Simulation summary

We ran DFT (r2SCAN) on La₄Zn₄AsP₃ in Imm2 and found that its volumetric mass density is 6.393 g/cc, its avg. NN distance r_NN is 2.637 Å, its cell length a is 4.098 Å, its lattice constant b is 17.60 Å, its length of lattice vector c is 7.096 Å and its average nearest-neighbor distance around As (CN = 3) is 2.407 Å.
When Bi₃SbSe₂Te₄ in R3m (uniaxial [11̄00] strain of +1.5%) is calculated with rVV10, the strain energy E_s is 1.100 meV/atom and the uniaxial stress (tension positive) is 0.715 GPa.
When Al₄Se₃Po₂ in C2/m is calculated with DFT (LDA), the mean density of states in a window of roughly ±0.2 eV centred on E_F is 0.276 states/eV per atom.
When K₂CaCdSb₂ in P4̄m2 is calculated with DFT (LDA), the formation energy from the elements is -0.72 eV atom⁻¹.
We ran DFT (LDA) on W₂CuNi in P4/mmm and found that its average volume per atom is 13.0 A^3/atom.
When wurtzite CdSe is calculated with B3PW91, the computed bandgap is 1.66 eV. In experiments on it, the band gap is 1.73 eV (wurtzite, at Γ).
We ran hybrid DFT (HSE06) on SrMgZn₂Ge₂ in P3̄m1 and found that its mean density of states in a window of roughly ±0.2 eV centred on E_F is 0.106 states/eV per atom, its Hill-averaged shear modulus G_H is 25.34 GPa, its E_VRH is 65.60 GPa, its elastic constant C11 is 125.8 GPa, its elastic constant C12 is 51.45 GPa and its elastic constant C13 is 27.42 GPa.
We ran vdW-DF3-opt1 on Ag2HfCl6 in R-3 and found that its average volume per atom is 23.4 A^3/atom.
When HgBe₄SSe₄ in R3m is calculated with PET-OMAD-S (machine-learned potential), the bulk elastic modulus is 69 GPa.
When CaZrN₂ in R3̄m (at 3 GPa) is calculated with hybrid DFT (HSE06), the computed bandgap is 1.39 eV.
We ran DFT (r2SCAN) on Mg3ZnNi2In3 in P-62m and found that its mean density of states in a window of roughly ±0.2 eV centred on E_F is 0.236 states/eV per atom.
We ran DFT (r2SCAN) on K₂NaLiZn₂Se₄ in C222 (at the lattice parameters of K₂NaLiZn₂Te₄) and found that its avg. NN distance r_NN is 2.839 Å and its average distance from the Se site to its 4 nearest neighbors is 2.648 Å.
When ZnGa2SnN4 in I-4 is calculated with DFT (PBEsol), the directional harmonic mean hole mass ⟨1/m_h*⟩⁻¹ is 0.233 mₑ, the Hill-averaged shear modulus G_H is 84.56 GPa, the E_VRH is 217.4 GPa, the elastic constant C11 is 235.0 GPa and the elastic constant C12 is 138.6 GPa.
We ran evGW0@r²SCAN on In2Se2S in Cm and found that its computed bandgap is 1.80 eV.
When zinc-blende SiGe is calculated with hybrid DFT (HSE06), the computed bandgap is 1.17 eV. As measured, Si0.5Ge0.5 (alloy, amorphous) has an optical gap of 1.45 eV (film, hydrogenated a-Si,Ge:H, about 50 at.% Ge, glow discharge, Tauc plot).
We ran TASK on GeSi₃ in Pmma (uniaxial [100] strain of +2%) and found that its computed bandgap is 0.73 eV.